Computed values

compound  symmetry  system  theory  electron effective mass [electron masses]
tetragonal CaZn₃O₄  No. 121  -0.5% uniaxial strain parallel to [100]  r²SCAN  0.28